DFT results

Compound & Symmetry & Functional & Energy of formation [eV per atom] \\
\hline
Zn$_8$AgMg$_3$ & R3m & r2SCAN & -0.14 \\
AlFeMn$_2$ & P4mm & r2SCAN & -0.11 \\
BiIn2Te4 & I4/m & r²SCAN+rVV10 & -0.30 \\
Ca2Ni2In & Immm & r2SCAN & -0.26 \\
InCu$_4$Hf & F$\bar{4}$3m & r2SCAN & -0.14 \\
In$_3$Pt$_2$RhY$_3$ & P$\bar{6}$2m & r2SCAN & -1.04 \\
C$_6$H$_8$FeN$_4$O$_3$ & P$\bar{1}$ & r²SCAN+rVV10 & -0.17 \\
La4PtAu3 & Pmm2 & r2SCAN & -0.99 \\
BiYRb$_2$S$_4$ & P2/m & r²SCAN+rVV10 & -1.56 \\
RuKCl$_6$ & R$\bar{3}$ & r²SCAN+rVV10 & -1.14 \\
NpCd$_2$Tl$_3$Se$_6$ & C2/m & r²SCAN+rVV10 & -0.78 \\
ZnAu$_5$Ag & P4/mmm & r2SCAN & -0.08 \\
PtPdNi$_2$V & P2$_1$/m & r2SCAN & -0.24 \\
Rh$_5$ScY$_2$Si$_2$ & P4/mbm & r2SCAN & -1.06 \\
NiAlSi & R-3m & r2SCAN & -0.47 \\
SmCuPb & P63mc & r2SCAN & -0.53 \\